Computed values

We ran GGA-PBEsol on Cu3 Ni1 (C2/m, No. 12) and found that its shortest distance between two atoms is 2.484 Å.
We ran PW91 on the Nb2 Zr1(010) surface (Fmmm, No. 69) (9.9 Å thick film) and found that its calculated band gap is 0.0 eV.
We ran r²SCAN on Al1 B1 N2 (Pmc2$_1$, No. 26) and found that its calculated widest gap near the Fermi level is 4.753 eV and its calculated gap between filled and empty levels is 4.753 eV.
We ran GGA-PBEsol on a slab cut parallel to the (001) plane of Fe1 Mo2 (thickness ≈ 13 Å, indexed as {110} in the underlying cubic cell) and found that its density of states within about 0.2 eV of the Fermi level is 0.906 states/eV per atom, its spin polarisation near the Fermi level is 4.44 % and its largest spin moment on one atom is 2.233 μB.
We ran PET-OMat-S+D3(BJ) (machine-learned potential) on a sheet of PbHgTe2 (R3m) (1 layer) and found that its energy of formation is 0.0 eV/atom.
When the BC8 tin(110) surface (8.4 Å film with H-terminated surfaces) is calculated with GGA-PBEsol, the ionization energy is 4.5 eV.
We ran LDA on a two-dimensional crystal of ordered Sn$_{0.5}$Ge$_{0.5}$S$_2$ (P2/m, No. 10) (1 ML) and found that its calculated smallest direct gap is 1.081 eV.
When Ge2 Mo1 Si4 W2 (Imm2, No. 44) is calculated with SevenNet-l3i5 (machine-learned potential), the volume is 14 Å³/atom.
When the Nb1 W4(110) surface (I4/mmm, No. 139) (9.0 Å thick film) is calculated with r²SCAN, the surface energy is 3.3 J/m2.
We ran GGA-PBE on the Cu2 Ni1 Pt1(110) surface (Pmm2, No. 25) (8.5 Å thick film) and found that its work function is 5.2 eV.
We ran rSCAN on HfZr2CN2 (P3m1) and found that its density of states within about 0.4 eV of the Fermi level is 0.276 states/eV per atom.
When a two-dimensional crystal of Hf2 S6 Zr1 (R$\bar{3}$, No. 148) (1 ML) is calculated with LDA, the cleavage energy is 0.3 J/m2.
We ran PET-OMat-S (machine-learned potential) on Cr1 Se2 Ti1 (P$\bar{3}$m1, No. 164) (remark: without LO-TO splitting) and found that its top optical phonon is 235 cm-1.
We ran LDA on the B2 rhodium aluminide(110) surface (8.5 Å thick film) and found that its work function is 4.9 eV.
We ran GGA-PBEsol on Co1 Fe1 In1 Zr2 (Cmmm, No. 65) and found that its net moment is 0.3 μB/atom.
When a neutral interstitial hydrogen atom (H$_{\mathrm{i}}$) in rock-salt yttrium bismuthide (Fm$\bar{3}$m, No. 225) (simulation box of 32 atoms) is calculated with r2SCAN+SOC, the density of states within about 0.4 eV of the Fermi level is 0.166 states/eV per atom.
When Be3Zn3S4Se2 (Cm) is calculated with GGA-PBE, the shortest distance between two atoms is 2.091 Å.
When Al1 In1 O6 Sc2 (R3, No. 146) is calculated with SevenNet-l3i5 (machine-learned potential), the energy of formation is -2.9 eV/atom.
When a two-dimensional crystal of chromium oxybromide (CrOBr) (Pmmn, No. 59) (1 ML) is calculated with LDA, the ionization energy is 5.2 eV.
We ran GGA-PBE on the (110) surface of TiVMnFe (P4mm) (6.1 Å film) (remark: doubtful) and found that its work function is 4.5 eV.
When Ga3 Ni2 (P$\bar{3}$m1, No. 164) is calculated with GGA-PBE, the lattice constant a is 4.076 Å, the lattice constant c is 4.920 Å, the density is 7.660 g/cm³, the mean distance to the nearest neighbour is 2.452 Å and the shortest distance between two atoms is 2.452 Å. Experiment gives it a = 4.05, c = 4.89 Å (D5_13).
When Bi2 S1 Se1 Te1 (R3m, No. 160) is calculated with RPBE+D3, the volume is 31 Å³/atom.
We ran WC on the (111) surface of NiCu2 (Fm-3m) (19.0 Å film) (remark: doubtful: it includes the strain energy of another functional's geometry) and found that its surface energy is 1.2 J/m2.
When a (111)-oriented surface of cuprous oxide (Cu$_2$O) (Pn$\bar{3}$m, No. 224) (12.2 Å thick film) is calculated with PBE+D3, the electron affinity is 4.2 eV. As measured, Cu2O (cuprite, Pn-3m) has an electron affinity of 3.1 eV (300 K, approximate).